DFT results

Task: estimate the HSE06+D3(BJ) result for 3R-niobium disulfide [#160].
Answer: density of states within about 0.4 eV of the Fermi level 0.594 states/eV per atom

Q: What does DFT-LDA give for Ca<sub>2</sub>CuZn<sub>4</sub>Ge<sub>3</sub> [#115]?
A: The volume is 17.2 Å³ per atom.

Task: estimate the MACE-MPA-0 (machine-learned potential) result for TaNbNi<sub>3</sub> [#11] (superlattice with 2/2 periodicity).
Answer: volume 13.9 Å³ per atom

Q: What does DFT (PBEsol) give for CaLaGa<sub>4</sub> [#216]?
A: The volume is 20.5 Å³ per atom.